Task: estimate the PBEsol result for a substitutional In impurity at the Ge site (next to 3 S) in Ge3SSeTe (P3m1, no. 156) (1 of 12 replaced).
Answer: lattice parameter a 3.959 Å, unit cell dimension c 10.07 Å, mean distance between the dopant and its 3 nearest neighbours 2.760 Å and relative change in volume per atom 1.068 %

Q: What does PBE give for a (010)-oriented ordered Ge$_{0.5}$Si$_{0.5}$O$_2$ surface (Cmmm) (15.3 Å film)?
A: The calculated lowest direct band-gap energy E$_{dir}$ is 2.359 eV.

Q: What does WC give for HfTi$_2$SiO$_8$ (Pm)?
A: The calculated widest gap in the density of states around E$_F$ is 1.695 eV and the calculated energy gap between occupied and unoccupied states is 1.695 eV.

Task: estimate the PBE result for a neutral vacant N site (site 1 of 8) in ordered Ge$_{0.5}$Si$_{2.5}$N$_4$ (Pm) (28-atom cell, from the pure elements) (remark: doubtful).
Answer: formation energy E$_f$ 4.9 eV

Task: estimate the PET-OMat-S (machine-learned potential) result for LiMg$_3$Ag$_4$ (Im$\bar{3}$m).
Answer: Voigt–Reuss–Hill shear modulus 22.09 GPa, modulus of elasticity (Hill average) 58.73 GPa, ω$_{max}$(Γ) of the simulation cell 289.9 cm⁻¹, energy relative to the composition-weighted average of MgAg and LiAg in their Pm$\bar{3}$m forms -2.946 meV atom⁻¹ and Poisson's ratio from the Hill-averaged bulk and shear moduli 0.329

Q: What does AM05 give for La substituting for Ba in cubic barium difluoride (Fm$\bar{3}$m) (1 in 8) (remark: doubtful)?
A: The total spin moment per cell is 0.111 Bohr magnetons and the largest local spin magnetic moment μ$_{spin}$ is 0.016 Bohr magnetons.

Task: estimate the CHGNet 0.3.0 (machine-learned potential) result for a (010)-oriented Cd$_3$SSe$_2$ surface (Imm2) (19.1 Å film).
Answer: E$_{surf}$ 0.2 J m-2

Task: estimate the PET-OMat-S (machine-learned potential) result for a neutral vacant In site (next to 4 As) in In$_2$GaAs$_2$Sb (P3m1) (24-atom cell, from the pure elements).
Answer: formation energy E$_f$ 2.7 eV